First-principles data

r2SCAN+rVV10 gives the K$_{i}$ defect in 2H-MoTe$_2$ (P6$_3$/mmc, no. 194) a distance from the K atom to its nearest neighbour, Te (charge +1) of 2.95 Å.

RPBE//r2SCAN+rVV10 gives the reaction O-H* + MgCp2 → O-Mg(C5H5)* + CpH (first ligand exchange) on OH/H-terminated Ge(100)-(2×1), one of each per dimer, with all OH groups on the same side of the dimer row (1.28 nm² cell) (remark: r2SCAN+rVV10 missed its lab check on barriers; a higher saddle may lie on the way) an activation barrier (from the adsorbed state) of -0.02 eV, a transition-state energy (relative to the separated reactants) of 0.73 eV, a reverse barrier (from the adsorbed products) of 0.44 eV and an overall barrier (largest rise from any state to a later one, desorption included) of 0.75 eV.

HSE06 on r2SCAN geometries predicts that the O atom (of those within 4 Å) whose 1s level changes most at an O vacancy holding one H (charge +1) in amorphous phase of In-Ga-Zn-O with 10:1:1 cation stoichiometry (remark: such values missed their lab check; a learned potential made the glass; some sites aren't minima in HSE06) has a size of the quadrupole coupling C_Q of ¹⁷O (mean over 21 sites) of 3.60 MHz, a size of the quadrupole coupling C_Q of ¹⁷O (lowest of 21 sites) of 1.54 MHz, a size of the quadrupole coupling C_Q of ¹⁷O (highest of 21 sites) of 6.19 MHz, a scatter (1σ) of the size of the quadrupole coupling C_Q of ¹⁷O (over 21 sites) of 1.68 MHz, a size of the quadrupole coupling C_Q of ¹⁷O (mean over the 7 sites where it's bonded to 3 In) of 5.25 MHz and a size of the quadrupole coupling C_Q of ¹⁷O (mean over the 4 sites where it's bonded to 4 In) of 2.36 MHz.

PBEsol ΔSCF on r2SCAN+rVV10 geometries predicts that an N atom (in C6H17N2OZr; bonded to 2 C and Zr; one of 2 alike) of the adsorbed product of the step O-Zr(NEtMe)3* + H2O → O-Zr(NEtMe)2(OH)* + HNEtMe (earlier: Zr(NEtMe)4 binds at O-H and loses NEtMe as HNEtMe) on SiO$_2$(101) (α-cristobalite, single SiOH: 4.9 nm⁻²) (coverage 0.61 per nm²) (remark: not checked against measurements; the product may have lower forms) has a core-level N 1s binding-energy shift (relative to N bonded to 2 C and Zr in gaseous Zr(NEtMe)4) of 0.09 eV.